HSE06 gives nickel at an interstitial site adjacent to substitutional tin in silicon (Si) (charge +1, spin 1/2, about Cs symmetry, nucleus: Sn with 4 Si at 2.51 to 2.66 Å and 1 Ni at 2.52 Å, part of the defect, 2.52 Å from the atom with the most spin) (remark: sensitive to the k-mesh; the isotropic part lacks core polarization) an A(¹¹⁹Sn) principal value (smallest in magnitude) of 65.1 MHz, an A(¹¹⁹Sn) principal value (middle in magnitude) of 76.5 MHz and a largest-magnitude principal value of the ¹¹⁹Sn hyperfine tensor of -296 MHz.
HSE06 predicts that a zinc substitutional on tin adjacent to a nitrogen substitutional on oxygen in rutile tin dioxide in P4_2/mnm, #136 (charge +2, spin 1/2, about C1 symmetry, nucleus: Sn with 6 O at 2.02 to 2.14 Å, 3.18 Å from the atom with the most spin) (remark: the isotropic part lacks core polarization) has an A(¹¹⁹Sn) principal value (smallest in magnitude) of 34.1 MHz, an A(¹¹⁹Sn) principal value (middle in magnitude) of 36.8 MHz and a largest-magnitude principal value of the ¹¹⁹Sn hyperfine tensor of 40.0 MHz.
HSE06 predicts that a tin substitutional on gallium adjacent to a nitrogen substitutional on oxygen in β-gallium oxide in C2/m, #12 (charge +1, spin 1/2, on the Ga site with 6 O at a mean 2.00 Å and the O site with 3 Ga at a mean 1.87 Å, about Cs symmetry, nucleus: Sn with 5 O at 2.03 to 2.11 Å and 1 N at 2.05 Å, part of the defect, 2.05 Å from the atom with the most spin) (remark: the isotropic part lacks core polarization) has an A(¹¹⁹Sn) principal value (smallest in magnitude) of 326 MHz, an A(¹¹⁹Sn) principal value (middle in magnitude) of 335 MHz and a largest-magnitude principal value of the ¹¹⁹Sn hyperfine tensor of 360 MHz.
HSE06 gives a tin substitutional on silicon adjacent to an aluminum substitutional on silicon in alpha-quartz silica in P3_221, #154 (charge 0, spin 1/2, about C1 symmetry, nucleus: Sn with 4 O at 1.89 to 1.98 Å, part of the defect, 1.98 Å from the atom with the most spin) (remark: HSE06, which gave the structure, may spread the hole too far; the isotropic part lacks core polarization) an A(¹¹⁹Sn) principal value (smallest in magnitude) of 300 MHz, an A(¹¹⁹Sn) principal value (middle in magnitude) of 302 MHz and a largest-magnitude principal value of the ¹¹⁹Sn hyperfine tensor of 328 MHz.
HSE06 gives N on O's site next to Sn on Hf's site in monoclinic HfO2 in P21/c (charge 0, spin 1/2, on the O site with 3 Hf at a mean 2.08 Å, about C1 symmetry, nucleus: Sn with 5 O at 2.03 to 2.15 Å and 1 N at 2.06 Å, part of the defect, 2.06 Å from the atom with the most spin) (remark: this charge is never the stable one; the isotropic part lacks core polarization) an A(¹¹⁹Sn) principal value (smallest in magnitude) of 466 MHz, an A(¹¹⁹Sn) principal value (middle in magnitude) of 477 MHz and a largest-magnitude principal value of the ¹¹⁹Sn hyperfine tensor of 502 MHz.
HSE06 predicts that the gallium vacancy adjacent to a tin substitutional on gallium in gallium arsenide (GaAs) (charge 0, spin 1, about Cs symmetry, nucleus: Sn with 4 As at 2.58 to 2.61 Å, part of the defect, 5.93 Å from the atom with the most spin) (remark: probably depends on the cell's size; the isotropic part lacks core polarization) has an A(¹¹⁹Sn) principal value (smallest in magnitude) of -15.9 MHz, an A(¹¹⁹Sn) principal value (middle in magnitude) of -16.4 MHz and a largest-magnitude principal value of the ¹¹⁹Sn hyperfine tensor of -32.7 MHz.